We ran DD-PBE0 on HSE06 geometries on B on N's site next to interstitial H in h-BN (P63/mmc) (at the measured lattice, charge 0, spin 1/2, about Cs symmetry, nucleus: B with 3 N at 1.44 to 1.45 Å, 3.96 Å from the atom with the most spin, mean of 2 alike) and found that its ¹¹B isotropic HFCC is 8.79 MHz, its A_dip(¹¹B) (A∥ = A_iso + 2A_dip) is 1.38 MHz, its CQ(¹¹B) is 3.70 MHz and its spin-up minus spin-down electron count in the atom's Voronoi cell is 0.008 electrons.